Ni$_3$CoSi$_8$ (I4/mmm) was studied in r2SCAN meta-GGA, where its ρ$_{calc}$ equals 5.00 g/cm3, its decomposition energy (negative if stable) equals -19 meV atom⁻¹, its cohesive energy E$_c$ equals 5.06 eV per atom and its Fermi-level density of states equals 0.11 per eV per atom. Within r2SCAN meta-GGA, ZnCu$_2$O$_4$ (Fd$\bar{3}$m) is found to have a ρ$_{calc}$ of 6.03 g/cm3, a decomposition energy (negative if stable) of -16 meV atom⁻¹ and a cohesive energy E$_c$ of 3.88 eV per atom. Hf$_2$TeO$_6$ (P2$_1$) was studied in r2SCAN meta-GGA, where its ρ$_{calc}$ equals 8.13 g/cm3, its decomposition energy (negative if stable) equals 72 meV atom⁻¹ and its cohesive energy E$_c$ equals 6.39 eV per atom. Within r2SCAN+rVV10, zinc-blende MgTe is found to have a ρ$_{calc}$ of 3.78 g/cm3, a decomposition energy (negative if stable) of -492 meV atom⁻¹ and a cohesive energy E$_c$ of 3.19 eV per atom. In experiments on MgTe (phase not stated), the cohesive energy is 132 kcal/mol (four-coordinate structure). In experiments on MgTe (wurtzite, P63mc), the density is 3.85 g/cm³. Within r2SCAN meta-GGA, Ni$_4$SmLa$_3$ (P3m1) is found to have a ρ$_{calc}$ of 6.53 g/cm3, a decomposition energy (negative if stable) of 36 meV atom⁻¹ and a Fermi-level density of states of 1.10 per eV per atom. Zn$_7$GeS$_8$H$_8$Cl$_8$ (P1) was studied in r2SCAN meta-GGA, where its ρ$_{calc}$ equals 2.63 g/cm3, its decomposition energy (negative if stable) equals 15 meV atom⁻¹ and its cohesive energy E$_c$ equals 2.86 eV per atom. Sb8Te (P-3m1) was studied in r2SCAN+D4, where its ρ$_{calc}$ equals 6.88 g/cm3, its decomposition energy (negative if stable) equals 58 meV atom⁻¹ and its Fermi-level density of states equals 0.60 per eV per atom. ordered Cd$_{0.2}$Zn$_{0.8}$Se (I$\bar{4}$) was studied in r2SCAN+rVV10, where its ρ$_{calc}$ equals 5.43 g/cm3, its decomposition energy (negative if stable) equals 5 meV atom⁻¹ and its cohesive energy E$_c$ equals 2.96 eV per atom. Within r2SCAN meta-GGA, SnHf$_2$ (Pnma) is found to have a ρ$_{calc}$ of 12.25 g/cm3, a decomposition energy (negative if stable) of 28 meV atom⁻¹, a cohesive energy E$_c$ of 5.69 eV per atom and a Fermi-level density of states of 0.65 per eV per atom. Ga$_3$Ru (P4$_2$/mnm) was studied in r2SCAN meta-GGA, where its ρ$_{calc}$ equals 7.34 g/cm3, its decomposition energy (negative if stable) equals -69 meV atom⁻¹ and its cohesive energy E$_c$ equals 4.10 eV per atom. La$_3$CSb (Pm$\bar{3}$m) was studied in r2SCAN+rVV10, where its ρ$_{calc}$ equals 6.63 g/cm3, its decomposition energy (negative if stable) equals 58 meV atom⁻¹, its cohesive energy E$_c$ equals 5.36 eV per atom and its Fermi-level density of states equals 0.71 per eV per atom. Within r2SCAN+rVV10, Ba5Sc2NbO9Br2 (P4mm) is found to have a ρ$_{calc}$ of 5.70 g/cm3, a decomposition energy (negative if stable) of 68 meV atom⁻¹, a cohesive energy E$_c$ of 6.09 eV per atom and a Fermi-level density of states of 0.12 per eV per atom.